Ni3PO4F3 in R3, No. 146 by DFT (r2SCAN) → theoretical band gap on the k-point mesh, which may exceed the true gap (0 if below 0.1 eV) 2.23 eV
LaSmCuO4 in I4mm, No. 107 by DFT-PBE → net spin moment 0.7 μB/atom
Mg3Zr2O7 in I4/mmm, No. 139 by DFT-PBE → theoretical VBM–CBM gap 0.7 eV
VTaO4 in I41md by DFT (r2SCAN) → net spin moment 0.3 μB/atom
tantalum pentoxide in Pmm2, No. 25, biaxial ε∥ = +2%, (100) plane by DFT-PBE → average electron effective mass 0.58 mₑ
Mn in Fm-3m by DFT-PBE → bulk elastic modulus 284 GPa; vs experiment: Mn (α, I-43m): bulk modulus = 120 GPa
SrAl2TiO6 in R32, No. 155 by GLLB-SC → theoretical VBM–CBM gap 3.5 eV
cesium hexabromostannate in Fm-3m, No. 225, lattice fixed to that of Cs2SnI6 by HSEsol → theoretical min. direct gap 2.812 eV